Simulation summary

r2SCAN ΔSCF on r2SCAN+rVV10 geometries gives a surface O atom (bonded to H and Si, and to Ta of the adsorbate; donating an H bond to O; 0.1 Å below the adsorbate-free surface's top heavy atom) beside intact adsorbed TaCl5 on amorphous SiO$_2$ with 4.1 OH groups/nm² (surface coverage 0.69 nm⁻²) (remark: its lab check passed, but had no case like this; one small patch, and a learned potential made the glass; the surface is metastable, as it has a lower form) an O 1s core-level binding energy (CLBE, from the surface's pre-adsorption vacuum level, aligned to one measured peak) of 538.70 eV, a binding energy offset of the oxygen 1s photoemission peak from the substrate's own peak of 0.49 eV, an initial-state component of the O 1s binding energy shift with respect to the substrate line of 0.67 eV and a relaxation contribution to the O 1s chemical shift with respect to the substrate peak of -0.18 eV. r2SCAN with HSE06 band edges gives interstitial Ni in rutile SnO2 (P42/mnm) (remark: a lower state may be missing; an unsure finite-size correction; such peaks were too low in GaN) an emission peak energy for radiative electron capture in charge state +3 of 1.11 eV. HSE06+rVV10 on r2SCAN+rVV10 geometries predicts that one Y atom on unsupported monolayer h-BN with a four-atom pore (one B and its three neighbours missing) (remark: the same calculation in r2SCAN+rVV10 missed its lab check) has a binding energy at the most stable site, relative to the free atom (positive = bound) of 2.68 eV, a penetration transition-state energy vs. free atom of -2.65 eV, a lowest-energy-site energy with respect to an adatom on the pristine monolayer of -2.16 eV and an energy of the penetration transition state referenced to the adatom on the pristine sheet of -2.13 eV. PBEsol on rescaled r2SCAN geometries gives an unsupported (111) film with a thickness of 1.18 nm, made of cubic scandium trialuminide (Al$_3$Sc) (Pm-3m, no. 221) (5 atomic planes, ordered array of 3.5 F adatoms per nm² on the upper surface) (remark: not checked against measurements) a [E(slab + n F) − E(slab) − (n/2) E(F$_2$)]/n without ZPE of -4.39 eV. B3LYP-D4/C-PCM with 12 explicit outer waters gives the aqueous species SbCl(OH)$_5$⁻ (octahedral, S = 0) a d$_{avg}$(Sb–Cl) of 2.467 Å, a d$_{avg}$(Sb–OH) of 2.014 Å, a number of hydrogen bonds donated to outer-sphere water molecules of 5 and a no. of H-bonds accepted from outer H₂O of 8. DD-PBE0 on HSE06 geometries gives an O interstitial in alpha-aluminium oxide (charge +2, spin 1, about C1 symmetry, nucleus: O with 1 O at 1.33 Å and 1 Al at 1.87 Å, part of the defect and with the most spin) (remark: a lower, rearranged state exists; the ground state is unsure) a ¹⁷O isotropic hyperfine coupling constant of -65.4 MHz, an anisotropic part b of the ¹⁷O hyperfine interaction (A∥ = a$_{iso}$ + 2b) of -40.8 MHz, a nuclear quadrupole coupling constant of ¹⁷O of -12.2 MHz and a local spin population from Voronoi analysis of 0.707 electrons. ωB97M-V//ωB97X-D3(BJ) gives the gas-phase dissociative electron attachment e⁻ + Si(NMe2)3(OH) → Si(NMe2)2(OH)⁻ + NMe2 (remark: not checked against measurements) a thermodynamic threshold (T = 0 K) of 3.15 eV. RPBE on rescaled r2SCAN geometries predicts that an unsupported (110) film with a thickness of 0.61 nm, made of cubic nickel monoaluminide (NiAl) (Pm-3m, no. 221) (3 atomic planes, ordered array of 8.6 Cl adatoms per nm² on the upper surface) (remark: this method missed its lab check on elements' work functions) has a work function Φ averaged over both faces of 4.59 eV.